crystal; space group; system; method; lowest optical phonon at the zone centre (negative if imaginary) [cm⁻¹]
NiAuBi3; P21/m; +2.25% shear strain between [010] and [001]; DFT (r2SCAN); 25.74
Cr₂MoVN₄; #156; +2.4% biaxial strain in the (0001) plane; DFT-PBEsol; 155.1
RhSn₂; #140; +1% biaxial strain in the (001) plane; DFT (r2SCAN); 78.52
Cu₄SnSb; #166; -; DFT (r2SCAN); 19.65
TiSnS₂Te₂; #156; -; optPBE-vdW; 19.09
Ca₂Rh₂Hg; #71; -; BLYP; 66.11
ordered SrZn₂In₀.₅Ga₀.₅Ge; #38; on the lattice of Sr2Zn4AlGaGe2; PET-OMAD-S (machine-learned potential); 47.65
Hg₂PI₂; #2; -; PET-OMat-S+D3(BJ) (machine-learned potential); 27.28